{"compound": "rhombohedral barium titanate", "system": "substitutional Sr on the Ti site (SrTi)", "method": "r2SCAN with HSE06 band edges + a polaron self-interaction correction", "remark": "the host's gap is unsure", "transition level above valence band (-1/-2) [eV]": 0.66, "transition level below conduction band (-1/-2) [eV]": 3.30}
{"compound": "bare Ru(0001) surface", "system": "ordered monolayer of the sulfonic acid C8H18O3S (R-SO3H → RSO3* + ½ H2, R = octyl)", "method": "rev-vdW-DF2", "remark": "this kind of calculation missed its lab check", "packing density with the lowest energy per molecule (out of 3.17, 3.97 and 4.54) [molecules/nm²]": 4.54}
{"compound": "monoclinic HfO2", "space_group": "P21/c", "system": "La on Hf's site next to a vacancy of O, on the O site with 3 Hf neighbours at a mean 2.08 Å, net spin 0 μB at charge -1 and 1 μB at charge -2", "method": "DFT-r2SCAN", "remark": "one charge would lose its carrier to a band; from an extrapolated curve; such values missed their lab check", "relaxation energy (charge -2, from the geometry of charge -1) [eV]": 0.66, "Huang Rhys factor (charge -2, from the geometry of charge -1)": 16}
{"compound": "Hf(NH3)F3 on Hf/N-terminated HfN(100)", "method": "r2SCAN+rVV10//rev-vdW-DF2", "remark": "the same calculation in rev-vdW-DF2 missed its lab check; the program warned about an electronic state", "formation energy (against Hf(s), HF(g), NH3(g) and H2(g)) [eV]": -8.54}
{"compound": "(Ga, Ta)-codoped t-ZrO2 (P42/nmc) with dopants on 12.5% and 12.5% of cation sites, respectively", "system": "fully relaxed Zr24Ga4Ta4O64 supercell, one special quasi-random structure", "method": "r2SCAN+rVV10", "volume per cation site [Å³]": 33.19}
{"compound": "an extra Tl atom in amorphous Si3N4", "system": "charge +1, Fermi level at mid-gap, mean over cells' lowest sites", "method": "HSE06 on r2SCAN geometries", "remark": "not checked against measurements; a learned potential made the glass; the guest binds to a flaw of the glass in some cells; the glass settled further in some cells", "solution energy (against a free Tl atom) [eV]": -0.38}
{"compound": "gas-phase reaction TiCpI3 → TiCpI2 + I", "method": "r2SCAN-D4//PBE0-D3(BJ)", "bond dissociation enthalpy at 298 K [kJ/mol]": 229.1}
{"compound": "gaseous Cu(CO)3⁻", "system": "singlet, anion of: tricarbonylcopper", "method": "ωB97X-D3(BJ)", "Hirshfeld charge on the Cu atom [e]": 0.09, "Hirshfeld charge on each carbonyl ligand [e]": -0.36}
{"compound": "hydrogenated amorphous silicon carbonitride (a-SiCN:H, 21 at.% H, Si46N32C26H28 cell)", "system": "one Cl2 molecule, lowest-energy interstitial site of one cell, centre 1.57 Å from the nearest pristine host atom, shortest contact with the host Cl···N 2.03 Å, static configuration", "method": "r2SCAN+rVV10", "remark": "the glass is a bond-switching model; for the intact gas, which may also react with the glass; the gas is partly an ion, which semilocal DFT favours", "Bader charge of the molecule [e]": -0.47, "bond length in the molecule [Å]": 2.203, "largest displacement of an atom of the glass [Å]": 0.68, "strain energy of the glass [eV]": 1.44}
{"compound": "native copper oxide modeled as Cu2O(100) with 5.6 bridging OH nm⁻²", "system": "reaction Mo(NtBu)2(NMe2)2 → Mo(NtBu)2(NMe2)* + NMe2* (with further changes of bonds; Mo(NtBu)2(NMe2)2 = bis(tert-butylimido)bis(dimethylamido)molybdenum), 10 Pa gas pressure, 1.43 nm² cell", "method": "transition-state theory on optB88-vdW//r2SCAN+rVV10", "remark": "r2SCAN+rVV10 missed its lab check on sticking probabilities; a lower path may exist; with estimated vibrations", "log10 of the rate constant of the reaction from the adsorbed state in s⁻¹ (250 °C)": 0.7}
{"compound": "HF2⁻ attack on Si(GeH3)2(SiH3)–H (molecular model of SiGe) in water with rupture of the Si–H bond", "system": "3 added explicit waters, c(etchant) = 1 mol/L, along the associative path", "method": "ωB97M-V/SMD//B3LYP-D4", "remark": "this method missed its lab check", "Gibbs energy barrier at 25 °C (largest rise from the reactants or any minimum reached first) [kJ/mol]": 86.6, "log10 of the Eyring rate per bond in s⁻¹ (25 °C, 1 mol/L of etchant)": -2.4, "log10 of the second-order Eyring rate constant per bond in L mol⁻¹ s⁻¹ (25 °C, dilute limit)": -2.4}
{"compound": "Au2InGa2", "space_group": "P63/mmc", "system": "(11-20) top surface, current in that plane and perpendicular to [1-100], single crystal with fully diffuse surfaces", "method": "r2SCAN + a Boltzmann size-effect model", "remark": "not checked against measurements; its bulk resistivity comes from a calculation that missed its lab check", "square-wire resistivity at 295 K (5 nm wide) [μΩ cm]": 77.2, "square-wire resistivity at 295 K (10 nm wide) [μΩ cm]": 48.4, "square-wire resistivity at 295 K (20 nm wide) [μΩ cm]": 33.9}